Computed values

Q: What does DFT (r2SCAN) give for BaMg2Sc2N4 (space group P4/m)?
A: The crystal density is 4.12 g/cm3 and the energy of cohesion is 5.02 eV atom⁻¹.

Task: estimate the DFT (r2SCAN) result for ZrInMgN3 (space group P21/m).
Answer: crystal density 6.35 g/cm3, E_hull (compound itself excluded from the hull) 72 meV/atom and energy of cohesion 5.06 eV atom⁻¹

Task: estimate the DFT (r2SCAN) result for CoBe4Ga (space group F-43m).
Answer: shear modulus μ 152 GPa and E-modulus 347 GPa

Task: estimate the DFT (r2SCAN) result for VNbC2 (space group R-3m).
Answer: volume per atom 10.1 A^3/atom

Q: What does DFT (r2SCAN) give for Mn2CaN3 (space group P2/c)?
A: The volume per atom is 12.2 A^3/atom.

Q: What does DFT (r2SCAN) give for Ga3CuO5 (space group P-3m1)?
A: The net magnetization is 0.00 μB/atom.

Task: estimate the DFT (r2SCAN) result for SnMnV6 (space group Pm-3).
Answer: shear modulus μ 90 GPa and E-modulus 227 GPa

Q: What does r2SCAN+U give for FeSr2Si2O7 (space group P-421m)?
A: The crystal density is 3.91 g/cm3 and the E_hull (compound itself excluded from the hull) is -9 meV/atom.

Q: What does DFT (r2SCAN) give for Ni2Si3P (space group Pn-3m)?
A: The formation energy is -0.23 eV atom⁻¹.

Task: estimate the r2SCAN+U result for Ru2FeCuO6 (space group C2/m).
Answer: formation energy -1.23 eV atom⁻¹

Task: estimate the DFT (r2SCAN) result for Zn4CoY (space group P-6m2).
Answer: formation energy -0.26 eV atom⁻¹

Q: What does DFT (r2SCAN) give for ordered In0.5Al1.5O3 (space group P-1)?
A: The volume per atom is 10.6 A^3/atom.

Q: What does DFT (r2SCAN) give for IrCo6 (space group C2/m)?
A: The calculated band gap E_g is 0.00 eV.

Q: What does r2SCAN+rVV10 give for SnBe2Ag2S5 (space group P2/m)?
A: The crystal density is 4.71 g/cm3, the E_hull (compound itself excluded from the hull) is 143 meV/atom and the energy of cohesion is 3.85 eV atom⁻¹.

Task: estimate the DFT (r2SCAN) result for 4H-germanium.
Answer: formation energy 0.01 eV atom⁻¹

Task: estimate the DFT (r2SCAN) result for ordered FeGe0.2Si0.8 (space group P212121).
Answer: crystal density 6.81 g/cm3, E_hull (compound itself excluded from the hull) 57 meV/atom, energy of cohesion 4.77 eV atom⁻¹ and Fermi-level density of states 0.33 per eV per atom

Task: estimate the r2SCAN+U result for titanium(III) oxide (space group Fddd).
Answer: maximum local moment m_max 0.69 μB, magnetization 0.00 T and energy of the lowest non-ferromagnetic order relative to the ferromagnetic state -47 meV per magnetic atom

Task: estimate the r2SCAN+U result for W2MgO6 (space group C2/m).
Answer: volume per atom 12.2 A^3/atom

Task: estimate the r2SCAN+U+rVV10 result for CoSbF6 (space group P-1).
Answer: crystal density 4.64 g/cm3 and E_hull (compound itself excluded from the hull) 43 meV/atom

Q: What does r2SCAN+rVV10 give for LiAl(CO3)2·10H2O (space group P-1)?
A: The bulk modulus B_0 is 27 GPa.

Task: estimate the DFT (r2SCAN) result for Ca2PdAs (space group Amm2).
Answer: formation energy -0.98 eV atom⁻¹

Q: What does DFT (r2SCAN) give for ordered Hf0.5Zr0.5O (space group P-6)?
A: The formation energy is -2.85 eV atom⁻¹.

Q: What does r2SCANh give for Hf2MgLuO5N (space group P21)?
A: The volume per atom is 11.6 A^3/atom.

Task: estimate the DFT (PBEsol) result for Ti3VN5 (space group Cm).
Answer: net magnetization 0.00 μB/atom

Q: What does DFT (r2SCAN) give for gadolinium tantalate (space group P21/c)?
A: The spin-spiral energy gain over the lowest collinear state is 0.0 meV per magnetic atom, the turn angle per unit length of the magnetic spiral is 0 ° per nm and the angular deviation δθ from collinearity for the nearest twisted spin pair in the magnetic spiral is 0.00 deg.

Q: What does DFT (r2SCAN) give for Ta3N2 (space group P31m)?
A: The crystal density is 15.43 g/cm3, the E_hull (compound itself excluded from the hull) is 52 meV/atom, the energy of cohesion is 7.80 eV atom⁻¹ and the Fermi-level density of states is 0.26 per eV per atom.

Q: What does DFT (r2SCAN) give for TaTi2C (space group P21/m)?
A: The volume per atom is 14.6 A^3/atom.

Task: estimate the DFT (r2SCAN) result for Al3BeMn7CrB8 (space group Pmm2).
Answer: formation energy -0.35 eV atom⁻¹

Task: estimate the r2SCAN+rVV10 result for TaSc2MgS6 (space group P-31m).
Answer: volume per atom 19.8 A^3/atom

Q: What does DFT (r2SCAN) give for AlAu (space group Pnma)?
A: The bulk modulus B_0 is 116 GPa.

Task: estimate the r2SCAN+D4 result for TeS2 (space group P212121).
Answer: net magnetization 0.00 μB/atom

Task: estimate the DFT (r2SCAN) result for the (110) surface of Mn2FeGe (space group I-4m2).
Answer: workfunction 4.13 eV